Crystal	Symmetry	System	Method	Remark	Total spin magnetic moment of the cell [μ_B]	Maximum local spin moment [μ_B]
α-MoO3	-	Li_Mo, with 25% lithium	optB86b-vdW	doubtful: the moment doesn't fit the electron count, so bands are partly filled on this k-mesh	1.921	0.786
Ba2 In2 O5	C2/c, No. 15	Zn_In, 1 in every 8 substituted	r²SCAN+rVV10	-	1	0.477
SrFe2OSe2	Pmmn	Na substituting for Sr, 1 in 4	GGA-PBEsol	not the ground state; doubtful: the moment doesn't fit the electron count, so bands are partly filled on this k-mesh	24.69	2.630
Al1 As2 Ga5 N4	Cm, No. 8	v_As⁰ (next to 2 Al and 2 Ga), 36-site supercell	HSE	doubtful	0.000	0.000
delafossite YCuO2	R-3m, No. 166	P_O, 1 in every 26 substituted	DFT-LDA	-	1	0.579
Al6 As1 N2 P3	Cm, No. 8	O_N (site 1 of 2), 1 in every 6 substituted	SCAN+rVV10	-	1.001	0.134
Al2 Ge1 Mg1 N4	I-42m, No. 121	v_Al⁰, 40-site supercell	r²SCAN	-	3	0.522
Ga1 In1 Li2 S4	I-4, No. 82	Ge_In, 1 in every 4 substituted	DFT-LDA	doubtful	0.064	0.010
Ga5As3Se3	Pmm2	Ge substituting for As (site 1 of 2), 1 in 12	r²SCAN	doubtful: the moment doesn't fit the electron count, so bands are partly filled on this k-mesh	0.778	0.119
Al7As2Sb5	P1	neutral Sb-on-Al antisite (site 7 of 7), 42-atom cell	r²SCAN	doubtful	0.220	0.038
Mg2C3	Pnnm	Re substituting for Mg, 12.5% Re	GGA-PBEsol	doubtful	0.351	0.101
As1 Ga6 N2 P3	P3m1, No. 156	Si_As, 1 in every 4 substituted	r²SCAN+rVV10	doubtful: the moment doesn't fit the electron count, so bands are partly filled on this k-mesh	0.556	0.104